DFT results

adsorbed CH₃CH(CH₃)O on Al-terminated Al₃Ti(110) was studied in rev-vdW-DF2, where its net Bader charge on the adsorbate equals -0.98 e, its work function change on adsorption (one adsorbate per 1.4 nm²) equals -0.42 eV and its highest harmonic wavenumber of the adsorbate equals 3017 cm-1.

In substituting for Ge (InGe) in ordered Ge₀.₂₅Si₀.₇₅ [P-4m2, tetragonal] (an ordered alloy) was studied in DD-RSH-CAM (remark: this method missed its lab check), where its highest stable charge equals 0.00 e and its lowest stable charge equals -1 e.

An O atom (bonded to 1 In, 2 Ga and 1 Zn; 3.84 Å from the defect) at interstitial H (charge +1; as a hydroxyl; nearest metals In at 2.7 Å, In at 2.7 Å, Ga at 2.9 Å, In at 3.6 Å and Ga at 4.0 Å) in low-density amorphous InGaZnO₄ (5.53 g/cm³) was studied in DFT-r2SCAN (remark: such values missed their lab check; a learned potential made the glass), where its quadrupole coupling C_Q of ¹⁷O equals -2.93 MHz and its field-gradient asymmetry η equals 0.45.

Within HSE06-D3(BJ)//r2SCAN+rVV10, the reaction O-MoCl4* + AlMe3 → O-MoMeCl3* + AlMe2Cl (ligand swap with a co-reactant; following O-H* + MoCl5 → O-MoCl4* + HCl; the grafted Mo is bonded to one O of the surface) on α-cristobalite SiO₂(101) with single silanols (one OH per surface Si) at 4.9 per nm² (1.63 nm² cell) (remark: not checked against measurements) is found to have an adsorption energy before reaction (negative if bound) of -0.79 eV, a reaction energy (from the separated reactants to the separated products) of -0.81 eV, a reaction energy (from the separated reactants to the adsorbed products, before desorption) of -1.06 eV and a desorption energy of the gaseous product of 0.24 eV.

Si-terminated hexagonal MoSi₂(10-11) with adsorbed SiH₂I was studied in rev-vdW-DF2 (remark: the surface itself rearranges; some starts fell apart, so it may be short-lived), where its net Bader charge on the adsorbate equals -0.25 e, its work function change on adsorption (one adsorbate per 1.07 nm²) equals -0.17 eV and its highest harmonic wavenumber of the adsorbate equals 2138 cm-1.

Within harmonic transition-state theory on RPBE//rev-vdW-DF2, HCOOH(a) → HCO(a) + OH(a) on fluorine-precovered molybdenum (110) at 7.1 F nm⁻² (1.12 nm² cell) (remark: the layer rearranges into a higher form than its reference, and a lower one may exist; the barrier may be too high, as the path starts above the reactants' lowest state) is found to have a log10 of the forward rate constant in s⁻¹ (200 °C) of 9.4, a log10 of the forward rate constant in s⁻¹ (300 °C) of 10.1, a log10 of the forward rate constant in s⁻¹ (400 °C) of 10.6 and a log10 of the backward rate constant in s⁻¹ (300 °C, per site at unit coverages) of -0.4.

Within RPBE on rescaled r2SCAN geometries, a substrate-free layer, 0.99 nm thick, parallel to the (110) plane of copper dialuminide (CuAl₂) [I4/mcm, tetragonal] (9 atomic layers, both faces Al-terminated and cut 1.35 Å above the next Al layer, with 4.9 H atoms/nm² adsorbed in an ordered layer on the top face) (remark: not checked against measurements) is found to have an adsorption energy per H atom (against ½ H2, negative if bound, without zero-point energy) of -0.20 eV.

The reaction SiHCl3(g) → SiCl3* + H* (dissociative adsorption) at the two atoms of one dimer (bare Si and bare Si) on Cl-terminated Si(001)-2×1 (except at the reaction site) (2.36 nm² cell) was studied in HSE06-D3(BJ)//r2SCAN+rVV10 (remark: its k-points omit Γ, so the gap may be too wide), where its calculated gap of the thin slab with its surface states (before the step) equals 1.56 eV, its highest occupied level of the slab (before the step, relative to vacuum) equals -6.31 eV, its lowest unoccupied level of the slab (before the step, relative to vacuum) equals -4.75 eV, its calculated gap of the thin slab with its surface states (at the transition state) equals 1.94 eV and its calculated gap of the thin slab with its surface states (with the products adsorbed) equals 2.29 eV.

Within transition-state theory on rev-vdW-DF2, an isolated W adatom on clean β-Mo₂N(001) (remark: the same calculation in r2SCAN+rVV10 missed its lab check on barriers; the adatom is metastable, as it's lower once it enters or rearranges the surface) is found to have a rate per path of hopping in the easiest direction (25 °C) of 3.3e-07 s⁻¹, a rate per path of hopping in the easiest direction (100 °C) of 0.0019 s⁻¹, a rate per path of hopping in the easiest direction (250 °C) of 39 s⁻¹ and a rate per path of hopping in the easiest direction (400 °C) of 9500 s⁻¹.

a structurally rearranged, initially clean (001) face of monoclinic HfO₂ with 0.9 oxygen atoms per square nanometer each replaced by 2 Cl (1.05 nm² cell) was studied in r2SCAN+rVV10, where its mean Bader charge (added Cl bonded to 2 Hf) equals -0.72 e and its mean Cl-Hf bond length (added Cl bonded to 2 Hf) equals 2.627 Å.

Si substituting for Ga (SiGa) in β-gallium(III) oxide (charge +1, at a 4-fold site of Ga, Cs symmetry, local vibrational mode: the 2nd highest of 4) was studied in PBEsol at r2SCAN's lattice (remark: its lab check passed, but had no case like this), where its harmonic wavenumber equals 866 cm-1.

An ordered monolayer of the phosphonic acid C12H11O3P (R-PO(OH)2 → RPO3H* + H*, R = biphenyl-4-yl, H* on a surface anion) on bare monoclinic WO₃(001) substrate (3.69 molecules per nm², 2 per cell) was studied in optB88-vdW on rev-vdW-DF2 geometries (remark: this kind of calculation missed its lab check; such changes were mostly too negative; protons moved, so the layer isn't quite the equation's product), where its change in work function on coating (the step in the vacuum level, with no band bending) equals -2.21 eV.

the reaction Si₂H₆* + I* → SiH₃SiH₂* + HI* on the Cu(111) surface was studied in harmonic transition-state theory on optB88-vdW//rev-vdW-DF2 (remark: the same calculation in rev-vdW-DF2 missed its lab check on barriers; close to its periodic image, so may depend on the cell's size; only an estimate, as no saddle converged), where its log10 of the backward rate constant in s⁻¹ (300 °C, per site at unit coverages) equals 11.3.

Within HSE06-D3//r2SCAN+rVV10, HCOOH adsorbed on Ge(100)-(2×1), with one H on each dimer atom (coverage 0.78 per nm², intact) (remark: not checked against measurements) is found to have an adsorption energy (negative if bound) of -0.34 eV.

1H-MoS₂ monolayer, free-standing, with one top-side S point vacancy and one Y atom was studied in rev-vdW-DF2 on r2SCAN+rVV10 geometries (remark: the same calculation in r2SCAN+rVV10 missed its lab check), where its binding energy (at its deepest site, against the free atom, positive if bound) equals 5.70 eV, its energy relative to the free atom (at the transition state for passing through) equals 1.13 eV, its energy relative to an adatom on the pristine sheet (at its deepest site) equals -3.16 eV and its energy relative to an adatom on the pristine sheet (at the transition state for passing through) equals 3.66 eV.

Within HSE06 on r2SCAN geometries, an O atom (bonded to 2 In, 1 Ga and 1 Zn at 1.86 to 2.35 Å) in amorphous In-Ga-Zn oxide (In:Ga:Zn = 2:1:3) (defect-free, quenched sample 1) (remark: such values missed their lab check; a learned potential made the glass) is found to have a quadrupole coupling C_Q of ¹⁷O of -3.46 MHz.